Calculated properties

Calculations on gaseous MgCpCl (name: chloro(cyclopentadienyl)magnesium) with binary-encounter-Bethe (BEB) theory on Hartree-Fock orbitals with an ωB97M-V threshold (remark: not checked against measurements) yield an E(σ_max) for electron-impact ionization of 70 eV.